Computed values

clean Cu$_2$O(111), ligand transfer O* + Hhfac → O-H* + hfac*, which hands hfac to a top Cu atom (originally bonded to 1 O), surface area of 1.24 nm² per cell by r2SCAN+rVV10 (remark: not checked against measurements) => energy of reaction, separated reactants to product -1.47 eV, reaction energy (from the separated reactants to the product, in the surface's lowest form found) -1.71 eV
ruthenium (space group P6$_3$/mmc, no. 194), freestanding 1.71 nm thick membrane with (0001) surface orientation, made, slab of 8 atomic layers, ordered F adlayer (7.9 atoms/nm²) on the top surface by PBEsol on rescaled r2SCAN geometries (remark: not checked against measurements) => adsorption energy per F atom relative to ½ F$_2$ (negative = bound, no ZPE) -3.01 eV
Gd-substituted Al$_{0.67}$Sc$_{0.33}$N in the layered hexagonal phase, kept flat, with Gd at 2.08% cation-site occupancy, cell and ions relaxed to zero stress, single Al$_{31}$Sc$_{16}$GdN$_{48}$ SQS cell by r2SCAN+rVV10 => average Bader charge of Al 2.51 e, average Bader charge of Sc 1.88 e, average Bader charge of Gd 1.82 e, average Bader charge of N -2.28 e
baddeleyite-type hafnium oxide, niobium dopant on a hafnium site (NbHf), charge -1, spin 1, about C1 symmetry, nucleus: O with 2 Hf at 1.99 to 2.07 Å and 1 Nb at 2.13 Å, 2.13 Å from the atom with the most spin by HSE => oxygen-17 hyperfine interaction tensor eigenvalue closest to zero -0.45 MHz, oxygen-17 hyperfine interaction tensor eigenvalue with the middle absolute value 3.40 MHz, largest-magnitude principal value of the ¹⁷O hyperfine tensor 6.20 MHz, core-polarization contribution to the ¹⁷O isotropic hyperfine coupling constant 1.33 MHz